When Y8ON3 (C222) is calculated with DFT-PBEsol, the calculated band gap is 0.00 eV. We ran HSE12s on Al$_2$B$_4$SbPAs$_4$ (#8) and found that its volume is 16.7 Å³/atom. When a neutral H$_\text{i}$ center in Y$_2$RhPt$_5$ (#55) (supercell size: 32 atoms, reference: pure elements) is calculated with r²SCAN+SOC (remark: doubtful: it includes the strain energy of another functional's geometry), the defect formation energy is -0.17 eV. We ran PET-MAD-S 1.6 (machine-learned potential) on CaPdAl$_2$Si (#42) and found that its bulk modulus is 86 GPa. We ran vdW-DF3-opt1 on Cu$_2$HfSe$_2$S (#11) and found that its hole mass (harmonic mean over directions) is 0.367 m_e. We ran PBEsol+DMFT on a (001) film of ZrMnGe (about 14 Å thick (on the ordered crystal's own axes), with Ti for the outermost Zr) and found that its largest lasting moment of a d shell in the paramagnet is 0.485 μB, its largest instantaneous moment of a d shell is 1.970 μB and its mass enhancement of the quasiparticles is 1.494. When the (101) face of Ca$_3$Ag$_2$Zn (#123) (t$_{film}$ = 10.3 Å) is calculated with r²SCAN+SOC, the density of states within about 0.2 eV of the Fermi level is 0.665 states/eV per atom. When CdZn$_2$HgSTe$_3$ (#38) is calculated with DFT (LDA), the energy of formation is -0.30 eV/atom. When the (101) surface of W2Mo5 (I4/mmm) (9.3 Å film) is calculated with rVV10, the work function is 4.27 eV. When KRuO$_3$ (#166) is calculated with PBEsol+DMFT, the largest lasting moment of a d shell in the paramagnet is 0.276 μB and the largest instantaneous moment of a d shell is 1.615 μB. We ran N12 on the (10$\bar{1}$0) face of MoPd$_5$ (#189) (t$_{film}$ = 4.1 Å) (remark: doubtful: it includes the strain energy of another functional's geometry) and found that its surface energy is 1.98 J/m2. We ran r²SCAN+rVV10 on a two-dimensional structure of silicon monotelluride (SiTe) (#5) (2 layers thick) and found that its ionization energy is 4.28 eV. When the (0001) surface of Fe (R-3m) (19.3 Å film) is calculated with DFT (LDA) (remark: doubtful: it includes the strain energy of another functional's geometry), the surface energy is 3.30 J/m2. Experimentally, Fe (phase not stated) has a mean surface energy of 1.95 J/m² (crystal-vapour). We ran HLE16 on KSnH (#11) and found that its hole mass (harmonic mean over directions) is 0.931 m_e. When the (10$\bar{1}$0) face of WCo (#194) (t$_{film}$ = 4.1 Å) is calculated with PBEsol+DMFT, the largest lasting moment of a d shell in the paramagnet is 0.340 μB, the largest instantaneous moment of a d shell is 1.498 μB and the mass enhancement of the quasiparticles is 1.353. When CuK2RbCs2Sb2 (R-3m) is calculated with DFT-r2SCAN, the lattice constant a is 6.214 Å and the lattice constant c is 28.39 Å.